Simulation summary

When one triplet O2 molecule in amorphous As2Se3 (at one cell's lowest site, centred 2.81 Å from the nearest atom of the undisturbed glass, closest contact O to Se 3.37 Å, at rest) is calculated with r2SCAN+rVV10 (remark: a learned potential made the glass; the search can miss sites where the gas takes an electron or reacts), the harmonic wavenumber of the guest with the glass held still (highest mode) is 1590 cm-1, the harmonic wavenumber of the guest with the glass held still (2nd highest mode) is 70 cm-1, the harmonic wavenumber of the guest with the glass held still (3rd highest mode) is 60 cm-1, the harmonic wavenumber of the guest with the glass held still (4th highest mode) is 40 cm-1 and the harmonic wavenumber of the guest with the glass held still (5th highest mode) is 30 cm-1. We ran r2SCAN+rVV10 on one triplet O2 molecule in amorphous Sc2O3 (at one cell's bottleneck, in a ring of 4 Sc and 4 O atoms, centred 1.1 Å from the nearest atom of the undisturbed glass, closest contact O to Sc 2.21 Å, at the transition state) (remark: a learned potential made the glass; bonds of the glass change; the search can miss sites where the gas takes an electron or reacts; for the intact gas, which may also react with the glass; the gas is partly an ion, which semilocal DFT favours; some of the gas's spin passes to the glass; one of the path's saddles is unconfirmed, so the barrier may be too low; a lower path may be missing) and found that its harmonic wavenumber of the guest with the glass held still (highest mode) is 1150 cm-1, its harmonic wavenumber of the guest with the glass held still (2nd highest mode) is 420 cm-1, its harmonic wavenumber of the guest with the glass held still (3rd highest mode) is 310 cm-1, its harmonic wavenumber of the guest with the glass held still (4th highest mode) is 250 cm-1 and its harmonic wavenumber of the guest with the glass held still (5th highest mode) is 230 cm-1. When one H2 molecule in GeSe₂ in non-crystalline form (most favorable site in one cell, center to nearest glass atom 3.45 Å before insertion, shortest contact after insertion 3.25 Å for H–Se, no thermal motion) is calculated with r2SCAN+rVV10 (remark: a learned potential made the glass), the harmonic wavenumber of the guest with the glass held still (highest mode) is 4320 cm-1, the harmonic wavenumber of the guest with the glass held still (2nd highest mode) is 240 cm-1, the harmonic wavenumber of the guest with the glass held still (3rd highest mode) is 230 cm-1, the harmonic wavenumber of the guest with the glass held still (4th highest mode) is 170 cm-1 and the harmonic wavenumber of the guest with the glass held still (5th highest mode) is 150 cm-1. When one NH3 molecule in silicon-rich amorphous SiN:H network in which H makes up 13% of the atoms (Si₅₂N₅₆H₁₆ cell) (most favorable site in one cell, center to nearest glass atom 1.93 Å before insertion, shortest contact after insertion 1.88 Å for N–H, no thermal motion) is calculated with r2SCAN+rVV10 (remark: the glass is a bond-switching model; for the intact gas, which may also react with the glass), the harmonic wavenumber of the guest with the glass held still (highest mode) is 3550 cm-1, the harmonic wavenumber of the guest with the glass held still (2nd highest mode) is 3510 cm-1, the harmonic wavenumber of the guest with the glass held still (3rd highest mode) is 3410 cm-1, the harmonic wavenumber of the guest with the glass held still (4th highest mode) is 1640 cm-1, the harmonic wavenumber of the guest with the glass held still (5th highest mode) is 1610 cm-1 and the harmonic wavenumber of the guest with the glass held still (6th highest mode) is 1080 cm-1. When one N2 molecule in amorphous HfAl2O5 (at one cell's lowest site, centred 2.12 Å from the nearest atom of the undisturbed glass, closest contact N to O 2.40 Å, at rest) is calculated with r2SCAN+rVV10 (remark: a learned potential made the glass; for the intact gas, which may also react with the glass), the harmonic wavenumber of the guest with the glass held still (highest mode) is 2460 cm-1, the harmonic wavenumber of the guest with the glass held still (2nd highest mode) is 340 cm-1, the harmonic wavenumber of the guest with the glass held still (3rd highest mode) is 290 cm-1, the harmonic wavenumber of the guest with the glass held still (4th highest mode) is 250 cm-1, the harmonic wavenumber of the guest with the glass held still (5th highest mode) is 220 cm-1 and the harmonic wavenumber of the guest with the glass held still (6th highest mode) is 150 cm-1. We ran r2SCAN+rVV10 on one Ar atom in amorphous SiO_x (x = 1.5) in a supercell of composition Si₄₄O₆₆ (most favorable site in one cell, center to nearest glass atom 3.1 Å before insertion, shortest contact after insertion 3.13 Å for Ar–O, no thermal motion) (remark: the glass is a bond-switching model) and found that its harmonic wavenumber of the guest with the glass held still (highest mode) is 90 cm-1, its harmonic wavenumber of the guest with the glass held still (2nd highest mode) is 60 cm-1 and its harmonic wavenumber of the guest with the glass held still (3rd highest mode) is 40 cm-1. When one H2 molecule in In₂O₃ in non-crystalline form (at one cell's bottleneck, in a ring of 3 In and 3 O atoms, centred 1.84 Å from the nearest atom of the undisturbed glass, closest contact H to O 1.87 Å, at the transition state) is calculated with r2SCAN+rVV10 (remark: a learned potential made the glass; for the intact gas, which may also react with the glass; a lower path may be missing), the harmonic wavenumber of the guest with the glass held still (highest mode) is 4050 cm-1, the harmonic wavenumber of the guest with the glass held still (2nd highest mode) is 1200 cm-1, the harmonic wavenumber of the guest with the glass held still (3rd highest mode) is 1010 cm-1, the harmonic wavenumber of the guest with the glass held still (4th highest mode) is 710 cm-1 and the harmonic wavenumber of the guest with the glass held still (5th highest mode) is 610 cm-1. We ran r2SCAN+rVV10 on one Cl2 molecule in organosilicate glass (SiCOH) with one methyl group to each Si (modelled as Si22C22O33H66) (at one cell's lowest site, centred 1.9 Å from the nearest atom of the undisturbed glass, closest contact Cl to H 2.66 Å, at rest) (remark: the glass is a bond-switching model; for the intact gas, which may also react with the glass) and found that its harmonic wavenumber of the guest with the glass held still (highest mode) is 530 cm-1, its harmonic wavenumber of the guest with the glass held still (2nd highest mode) is 130 cm-1, its harmonic wavenumber of the guest with the glass held still (3rd highest mode) is 110 cm-1, its harmonic wavenumber of the guest with the glass held still (4th highest mode) is 90 cm-1, its harmonic wavenumber of the guest with the glass held still (5th highest mode) is 70 cm-1 and its harmonic wavenumber of the guest with the glass held still (6th highest mode) is 50 cm-1. When one NO molecule in OH-containing amorphous SiO₂ (OH/Si molar ratio 1/6, cell composition Si₃₆O₇₅H₆) (at one cell's bottleneck, in a ring of 7 Si and 7 O atoms, centred 2.02 Å from the nearest atom of the undisturbed glass, closest contact O to H 2.38 Å, at the transition state) is calculated with r2SCAN+rVV10 (remark: the glass is a bond-switching model; the search can miss sites where the gas takes an electron or reacts; the top is approximate, as no saddle converged), the harmonic wavenumber of the guest with the glass held still (highest mode) is 1980 cm-1, the harmonic wavenumber of the guest with the glass held still (2nd highest mode) is 290 cm-1, the harmonic wavenumber of the guest with the glass held still (3rd highest mode) is 190 cm-1, the harmonic wavenumber of the guest with the glass held still (4th highest mode) is 180 cm-1 and the harmonic wavenumber of the guest with the glass held still (5th highest mode) is 130 cm-1. We ran r2SCAN+rVV10 on one NH3 molecule in GeO₂ in non-crystalline form (at one cell's bottleneck, in a ring of 11 Ge and 11 O atoms, centred 2.21 Å from the nearest atom of the undisturbed glass, closest contact H to O 1.84 Å, at the transition state) (remark: a learned potential made the glass; a lower path may be missing) and found that its harmonic wavenumber of the guest with the glass held still (7th highest mode) is 560 cm-1, its harmonic wavenumber of the guest with the glass held still (8th highest mode) is 440 cm-1, its harmonic wavenumber of the guest with the glass held still (9th highest mode) is 300 cm-1, its harmonic wavenumber of the guest with the glass held still (10th highest mode) is 280 cm-1 and its harmonic wavenumber of the guest with the glass held still (11th highest mode) is 240 cm-1. When one H2O molecule in Si₄O₅N₂ in non-crystalline form (at one cell's bottleneck, in a ring of 7 Si, 3 N and 4 O atoms, centred 2.07 Å from the nearest atom of the undisturbed glass, closest contact H to O 1.73 Å, at the transition state) is calculated with r2SCAN+rVV10 (remark: a learned potential made the glass; for the intact gas, which may also react with the glass; a lower path may be missing), the harmonic wavenumber of the guest with the glass held still (7th highest mode) is 410 cm-1 and the harmonic wavenumber of the guest with the glass held still (8th highest mode) is 280 cm-1. We ran r2SCAN+rVV10 on one Kr atom in amorphous LaAlO3 (at one cell's bottleneck, in a ring of 2 Al, 2 La and 4 O atoms, centred 2.11 Å from the nearest atom of the undisturbed glass, closest contact Kr to O 2.54 Å, at the transition state) (remark: a learned potential made the glass; bonds of the glass change; a lower path may be missing) and found that its harmonic wavenumber of the guest with the glass held still (highest mode) is 240 cm-1 and its harmonic wavenumber of the guest with the glass held still (2nd highest mode) is 220 cm-1. We ran r2SCAN+rVV10 on one triplet O2 molecule in ZrSiO₄ in non-crystalline form (static geometry at the minimum-energy site of one simulation cell, centre 2.66 Å from the closest atom of the guest-free glass, closest contact O···O = 2.78 Å) (remark: a learned potential made the glass; bonds of the glass change; the search can miss sites where the gas takes an electron or reacts) and found that its harmonic wavenumber of the guest with the glass held still (highest mode) is 1620 cm-1, its harmonic wavenumber of the guest with the glass held still (2nd highest mode) is 150 cm-1, its harmonic wavenumber of the guest with the glass held still (3rd highest mode) is 130 cm-1, its harmonic wavenumber of the guest with the glass held still (4th highest mode) is 110 cm-1, its harmonic wavenumber of the guest with the glass held still (5th highest mode) is 90 cm-1 and its harmonic wavenumber of the guest with the glass held still (6th highest mode) is 70 cm-1. When one CO molecule in TiSi₂O₆ in non-crystalline form (most favorable site in one cell, center to nearest glass atom 3.12 Å before insertion, shortest contact after insertion 2.44 Å for C–Ti, no thermal motion) is calculated with r2SCAN+rVV10 (remark: a learned potential made the glass), the harmonic wavenumber of the guest with the glass held still (highest mode) is 2210 cm-1, the harmonic wavenumber of the guest with the glass held still (2nd highest mode) is 300 cm-1, the harmonic wavenumber of the guest with the glass held still (3rd highest mode) is 280 cm-1, the harmonic wavenumber of the guest with the glass held still (4th highest mode) is 160 cm-1, the harmonic wavenumber of the guest with the glass held still (5th highest mode) is 70 cm-1 and the harmonic wavenumber of the guest with the glass held still (6th highest mode) is 50 cm-1. When one H2O molecule in SnO₂ in non-crystalline form (most favorable site in one cell, center to nearest glass atom 2.27 Å before insertion, shortest contact after insertion 1.40 Å for H–O, no thermal motion) is calculated with r2SCAN+rVV10 (remark: a learned potential made the glass; for the intact gas, which may also react with the glass), the harmonic wavenumber of the guest with the glass held still (highest mode) is 3120 cm-1, the harmonic wavenumber of the guest with the glass held still (2nd highest mode) is 2000 cm-1, the harmonic wavenumber of the guest with the glass held still (3rd highest mode) is 1550 cm-1, the harmonic wavenumber of the guest with the glass held still (4th highest mode) is 1260 cm-1, the harmonic wavenumber of the guest with the glass held still (5th highest mode) is 1030 cm-1 and the harmonic wavenumber of the guest with the glass held still (6th highest mode) is 890 cm-1. When one Ar atom in amorphous MgSiO3 (at one cell's bottleneck, in a ring of 2 Mg, 4 Si and 6 O atoms, centred 1.75 Å from the nearest atom of the undisturbed glass, closest contact Ar to O 2.41 Å, at the transition state) is calculated with r2SCAN+rVV10 (remark: a learned potential made the glass), the harmonic wavenumber of the guest with the glass held still (highest mode) is 350 cm-1 and the harmonic wavenumber of the guest with the glass held still (2nd highest mode) is 180 cm-1.